DFT results

Within r²SCAN, TiNbGa2As2 (P4mm, No. 99) is found to have an elastic constant C33 of 214.2 GPa, an elastic constant C44 of 42.90 GPa, a Poisson's ratio (Hill average) of 0.279, a longitudinal speed of sound in a polycrystal of 5.471 km/s, a transverse speed of sound in a polycrystal of 3.031 km/s and an elastic Debye temperature of 391.5 K.
Within HSE, ScPt5As (P4/mmm, No. 123) is found to have an elastic constant C33 of 320.5 GPa, an elastic constant C44 of 79.24 GPa, a Poisson's ratio (Hill average) of 0.328, a longitudinal speed of sound in a polycrystal of 4.471 km/s, a transverse speed of sound in a polycrystal of 2.261 km/s and an elastic Debye temperature of 299.1 K.
ZrS2 (R-3m) was studied in LDA, where its elastic constant C33 equals 41.90 GPa, its elastic constant C44 equals 3.46 GPa and its Poisson's ratio (Hill average) equals 0.303.
Within r²SCAN, In3Se3S (R-3m, No. 166) is found to have an elastic constant C33 of 89.28 GPa, an elastic constant C44 of 8.64 GPa, a Poisson's ratio (Hill average) of 0.405, a longitudinal speed of sound in a polycrystal of 3.584 km/s, a transverse speed of sound in a polycrystal of 1.432 km/s and an elastic Debye temperature of 161.5 K.